First-principles data

Calculations on tetrakis(dimethylamido)molybdenum adsorbed on amorphous SiO2 surface with an OH density of 4.1 nm⁻² (1.45 nm² supercell, gas pressure 10 Pa) with transition-state theory on r2SCAN+rVV10 (remark: not checked against measurements; one patch of a glass that a learned potential made; the slab has a lower form) yield a log10 of the equilibrium site occupancy (fraction of sites) by the intact molecule at 250 °C, neglecting reactions of -2.9.
With transition-state theory on optB88-vdW//r2SCAN+rVV10, we obtain for (cyclopentadienyl)tris(dimethylamido)hafnium adsorbed on a full inhibitor layer of N,N-dimethylaniline (bound by PhNMe2 → C8H10N* + ½ H2; 1.9 per nm²), less one molecule per cell, on bare Ru(0001) (1.57 nm² cell, gas at 10 Pa) (remark: not checked against measurements; with estimated vibrations) a log10 of the equilibrium site occupancy (fraction of sites) by the intact molecule at 250 °C, neglecting reactions of -2.4.
With transition-state theory on ωB97M-V//r2SCAN+rVV10, we obtain for (1,3-cyclohexadiene)(p-cymene)ruthenium adsorbed on a full inhibitor layer of acetic acid (bound by AcOH + NH2* → C2H3O2* + NH3; 4.3 per nm²), less one molecule per cell, on amorphous Si3N4 with surface densities of 4.3 NH2 and 4.3 NH per nm² (1.16 nm² supercell, gas pressure 10 Pa) (remark: not checked against measurements; one patch of a glass that a learned potential made; the slab has a lower form; with estimated vibrations) a log10 of the equilibrium site occupancy (fraction of sites) by the intact molecule at 250 °C, neglecting reactions of -3.6.
Calculations on (cyclopentadienyl)tris(dimethylamido)hafnium adsorbed on a full inhibitor layer of methanesulfonic acid (bound by MeSO3H → CH3SO3* + ½ H2; 6.1 per nm²) on bare W(110) (1.48 nm² cell, gas at 10 Pa) with transition-state theory on r2SCAN+rVV10 (remark: not checked against measurements; with estimated vibrations) yield a log10 of the equilibrium site occupancy (fraction of sites) by the intact molecule at 250 °C, neglecting reactions of -8.0.
With transition-state theory on optB88-vdW//r2SCAN+rVV10, we obtain for MoOF4 adsorbed on a full inhibitor layer of butanethiol (bound by BuSH → C4H9S* + ½ H2; 5.6 per nm²), less one molecule per cell, on clean (100) surface of TiN (1.78 nm² supercell, gas pressure 10 Pa) (remark: not checked against measurements; it binds more strongly between the inhibitors; the adsorbed precursor is ionized, so this holds only at about one per cell; the reference layer relaxed to a lower form; with estimated vibrations) a log10 of the equilibrium site occupancy (fraction of sites) by the intact molecule at 400 °C, neglecting reactions of -6.3.
With transition-state theory on rev-vdW-DF2//r2SCAN+rVV10, we obtain for H2 adsorbed on a full inhibitor layer of ethanol (bound by EtOH + OH* → C2H5O* + H2O; 5.4 per nm²) on amorphous Al2O3 with 7.2 OH per nm² (1.11 nm² cell, gas at 10 Pa) (remark: r2SCAN+rVV10 missed its lab check on layers' densities and losses; one patch of a glass that a learned potential made; the reference surface relaxed to a lower form; the slab has a lower form) a log10 of the equilibrium site occupancy (fraction of sites) by the intact molecule at 250 °C, neglecting reactions of -9.2.